* Nb4BSe5 in C2/m: r2SCAN (remark: metallic, and in good metals electrons carry most of the heat) ratio of bulk modulus to shear modulus 1.40, longitudinal speed of sound 4.68 km/s, shear-wave speed cs 2.83 km/s, average acoustic velocity 3.13 km/s, Debye temperature θD 345 K, κ_min 0.79 W/m-K
* Hf3Ni2RhAl3 in P-62m, No. 189: r2SCAN (remark: metallic, and in good metals electrons carry most of the heat) ratio of bulk modulus to shear modulus 2.51, longitudinal speed of sound 5.04 km/s, shear-wave speed cs 2.57 km/s, average acoustic velocity 2.88 km/s, Debye temperature θD 340 K, κ_min 0.89 W/m-K
* SrB2Se6 in Cmce, No. 64: r²SCAN+rVV10 ratio of bulk modulus to shear modulus 2.58, longitudinal speed of sound 3.18 km/s, shear-wave speed cs 1.61 km/s, average acoustic velocity 1.80 km/s, Debye temperature θD 185 K, κ_min 0.42 W/m-K
* La9Sb5O5 in P4/n: r²SCAN+rVV10 (remark: metallic, and in good metals electrons carry most of the heat) ratio of bulk modulus to shear modulus 2.16, longitudinal speed of sound 4.33 km/s, shear-wave speed cs 2.32 km/s, average acoustic velocity 2.59 km/s, Debye temperature θD 258 K, κ_min 0.56 W/m-K
* RhPtSn2 in P-3m1: r2SCAN (remark: metallic, and in good metals electrons carry most of the heat) ratio of bulk modulus to shear modulus 2.90, longitudinal speed of sound 4.36 km/s, shear-wave speed cs 2.12 km/s, average acoustic velocity 2.38 km/s, Debye temperature θD 263 K, κ_min 0.66 W/m-K
* CrCoP2 in Pmc2_1, No. 26: r2SCAN (remark: metallic, and in good metals electrons carry most of the heat) ratio of bulk modulus to shear modulus 1.35, longitudinal speed of sound 7.36 km/s, shear-wave speed cs 4.49 km/s, average acoustic velocity 4.96 km/s, Debye temperature θD 645 K, κ_min 1.7 W/m-K
* Sc6Ru5Sn in Immm, No. 71: r2SCAN (remark: metallic, and in good metals electrons carry most of the heat) ratio of bulk modulus to shear modulus 2.18, longitudinal speed of sound 5.57 km/s, shear-wave speed cs 2.97 km/s, average acoustic velocity 3.32 km/s, Debye temperature θD 383 K, κ_min 0.96 W/m-K
* Mg4Pt2Au in R-3m: r2SCAN (remark: metallic, and in good metals electrons carry most of the heat) ratio of bulk modulus to shear modulus 2.51, longitudinal speed of sound 3.97 km/s, shear-wave speed cs 2.03 km/s, average acoustic velocity 2.27 km/s, Debye temperature θD 259 K, κ_min 0.65 W/m-K